DFT results

Calculations on Mo5O12 (space group P213) with r2SCAN+U yield an enthalpy of formation of -2.0 eV atom⁻¹.
With r2SCAN meta-GGA, we obtain for TlDy₁₅O₂₃(O₂) (space group P1, triclinic) an enthalpy of formation of -3.6 eV atom⁻¹.